DFT results

Formula  Symmetry  System  Functional  DOS near E_F (about ±0.4 eV) [states/eV per atom]
VSiC2  P3m1  Ga_{Si} (site 2 of 3), 1 in 12  hybrid DFT (HSE06)  0.225
PbSi3  P-4m2  Al_{Pb}, 1 in 8  optB88-vdW  0.210
Mg5Sc3  Cmmm  -  DFT (r2SCAN)  0.795
Rh3In3Ga  R-3m  Ag_{In}, 16.7% Ag  WC  0.473